Calculated properties

tetragonal TiNb2Pt (P4_2/mmc), neutral antisite niobium on the titanium sublattice, simulation box of 32 atoms; r²SCAN (remark: doubtful: the k-mesh, or the interpolation on it, may be too coarse); near-Fermi-level density of states (DOS, window half-width ≈ 0.4 eV) 0.838 states/eV per atom
orthorhombic VMo2TaS8 (Pmm2), substitutional niobium on the molybdenum site (site 2 of 2), 1 out of 4; OFR2; near-Fermi-level density of states (DOS, window half-width ≈ 0.4 eV) 0.543 states/eV per atom
triclinic NbW3Se5Te3 (P1); rVV10; near-Fermi-level density of states (DOS, window half-width ≈ 0.4 eV) 0.468 states/eV per atom
rhombohedral La3Ir8In (R3m), substitutional tin on the indium site, 1 out of 4; r²SCAN; near-Fermi-level density of states (DOS, window half-width ≈ 0.4 eV) 0.849 states/eV per atom